First-principles data

| Formula | Space group | System | Method | Result |
|---|---|---|---|---|
| CaAuGa | C2/m | (100) surface, 7.7 Å film | HSE06 | vacuum work function 2.9 eV |
| TiNi7 | Fm-3m | vanadium atom occupying a Ti lattice site, substitution level 1/4 | r²SCAN+rVV10 | density of states within about 0.4 eV of the Fermi energy 0.955 states/eV per atom; near-EF spin polarization -62.91 %; net spin magnetic moment per cell 11.64 μB; maximum local spin moment 0.974 μB |
| Mg2WRh3 | P4/mmm | neutral missing Mg atom, 24-atom supercell, elemental reference states | PBEsol | formation energy E_f 2.8 eV |
| Rb2MnI6 | Fm-3m | - | r²SCAN+rVV10 | maximum local spin moment 3.725 μB |